{"formula": "amorphous InGaZnO4 generated with a cooling rate of 270 K/ps", "case": "Zn atom (bonded to 4 O at 1.95 to 2.02 Å), melt-quench model no. 7, without defects", "xc": "HSE06 on r²SCAN geometries", "remark": "such values missed their lab check; a learned potential made the glass", "C_Q(⁶⁷Zn) [MHz]": 10.2}